Calculated properties

Formula; Space group; Method; Remark; Result
Cd2Au2S3; F222; DFT-r2SCAN; -; volume 24 Å³/atom
NbWS5; Pm; r²SCAN+rVV10; -; volume 19 Å³/atom
FeCuC; R-3m; DFT-r2SCAN; the magnetic order is undecided; "largest atomic moment 2.79 μB; magnetisation 0.88 T; size of the spin polarisation at Fermi level 46 %; lead of parallel spins over the best other order 0.0 meV per magnetic atom"
NiPd; R-3m; DFT-r2SCAN; -; "shear modulus 80 GPa; Young's modulus 210 GPa"
Cs3Eu2Cl9 (0001) surface; P-3m1; r²SCAN+rVV10; -; surface energy 0.1 J/m2
BaRuF6; R-3; DFT-r2SCAN; -; formation energy -2.9 eV/atom
SnCF8; Cm; r²SCAN+rVV10; -; "density 3.61 g/cm³; energy above competing phases 13 meV/atom; cohesive energy 4.17 eV/atom"
LaAl; Pm-3m; DFT-r2SCAN; -; volume 28 Å³/atom
K2CaTe2; Ibam; r²SCAN+rVV10; -; net magnetic moment 0.0 μB/atom
Cu6Zn9Te2; P-4m2; r²SCAN+rVV10; -; calculated band gap 0.0 eV
Mn2GeWO6; P1; r²SCAN+U; -; bulk modulus 166 GPa
Nb2Fe3Ru; P6_3/mmc; DFT-r2SCAN; -; "density 8.90 g/cm³; energy above competing phases 54 meV/atom; cohesive energy 5.61 eV/atom; states at Fermi level 0.97 per eV per atom"